Calculated properties

Ni3PtSr2Sb4 (P-4m2), neutral Ni vacancy (4-fold site), 30-atom supercell / WC / near-Fermi-level density of states (DOS, window half-width ≈ 0.4 eV): 0.550 states/eV per atom
NiCu5Pt (P1) / PBEsol / atomic volume: 12 Å3/atom
Bi3PtBa(010) surface (Pmn2_1), film thickness 19.6 Å / vdW-DF3-opt2 (remark: doubtful: it includes the strain energy of another functional's geometry) / E_surf: 0.4 J m⁻²
InLaCa2S4 (P2/m) / r²SCAN0 / calculated band gap E_g: 1.2 eV